Simulation summary

Q: What does RPBE give for Sn4AuNi2 (R-3m) (remark: not checked against measurements)?
A: The ħ²ω_p² (Drude, E ∥ a) is 35.4 eV² and the ħ²ω_p² (Drude, E ∥ c) is 16.9 eV².